compound; method; interface energy per unit area [J/m^2]
Er on AlN(000-1); r²SCAN; 0.05
Y₃Au₂/InP(001) Schottky contact; r²SCAN; -1.64
Yb₃Ge₅/Ga₂AsSb(001) Schottky contact; r²SCAN; 0.04
TaN on Ge(110); r²SCAN; 1.06
TaN on AlGaAs2(110); r²SCAN; 0.63
VN/ZnS(110) Schottky contact; r²SCAN; 1.42
WN/3C-SiC(110) Schottky contact; r²SCAN; -0.35
Yb on InGaP2(001); r²SCAN; -2.68